{"formula": "Pt2Si", "sg": "I4/mmm", "xc": "DFT-r2SCAN", "average DOS within approximately ±0.2 eV of the Fermi level [states/eV per atom]": 0.236, "mean Fermi velocity ⟨v_F⟩ [10⁵ m/s]": 11.15}
{"formula": "YZr2Au3", "sg": "P4/mmm", "xc": "DFT-PBEsol", "average DOS within approximately ±0.2 eV of the Fermi level [states/eV per atom]": 1.037}
{"formula": "MgLaAgGa2", "sg": "I-4m2", "xc": "DFT-r2SCAN", "average DOS within approximately ±0.2 eV of the Fermi level [states/eV per atom]": 0.425}
{"formula": "LaCo2SiN", "sg": "Cmcm", "case": "in the unit cell of LaMn2SiN", "xc": "DFT-PBEsol", "average DOS within approximately ±0.2 eV of the Fermi level [states/eV per atom]": 0.838, "spin polarization around the Fermi energy [%]": 29.83}